wurtzite GaN (P63mc), F on N's site next to Mg on Ga's site, charge 0, spin 1/2, about C1 symmetry, nucleus: Mg with 1 F at 1.99 Å and 3 N at 2.01 to 2.02 Å, part of the defect, 3.32 Å from the atom with the most spin / DD-PBE0 on HSE06 geometries (remark: this charge is never the stable one; the isotropic part lacks core polarization) / isotropic ²⁵Mg hyperfine coupling a: -1.90 MHz / axial ²⁵Mg hyperfine coupling b (A∥ = a + 2b): -0.55 MHz
a shorted capacitor of wurtzite Zn0.67Mg0.33O (0001) between V-ended VN(111) electrodes, 8 cation planes thick, ordered alloy with zigzag chains of the rarer cation, rock-salt VN strained to fit the film, single domain / RPBE on r²SCAN+rVV10 geometries (remark: not checked against measurements; an electrode reconstructed; an interface reacted; carriers spilled into the film in r2SCAN+rVV10, so barriers and fields reflect a pinned band edge, not the interface) / out-of-plane electric field in the film (negative if it opposes the polarization): 8.4 MV/cm